First-principles data

r2SCAN+rVV10 predicts that the band of the Si-O stretch of OH bonded to Si (the lower in wavenumber of 2 such; 5 modes per cell) on hydroxylated α-quartz SiO2(10-10) with 7.6 vicinal Si–OH per nm² (1.3 nm² cell) (remark: such values missed their lab check in r2SCAN+rVV10) has an intensity-weighted band centre (harmonic) of 897 1/cm and a harmonic band position after H → D exchange of 890 1/cm.